First-principles data

Compound & Case & Functional & Remark & Result \\
\hline
AlH3I* → AlH3* + I* on Cu(111) & - & rev-vdW-DF2 & this method puts whole depositions too far uphill; a bond is so stretched that an adsorbate may be little more than its pieces & reaction energy relative to isolated adsorbed species, without coadsorbate interactions -0.13 eV \\
Ge3≡Ge• dangling bond near the GeO2/Ge(001) interface & 0.9 Å into the Ge from interface 1, total charge 0, reaction: Ge• + H2 → Ge-H + H & HISS & one path at one site in one model; not checked against measurements & forward energy barrier 1.40 eV; activation energy for the reverse reaction, Ea,r 0.07 eV; total-energy change from initial to final state 1.33 eV \\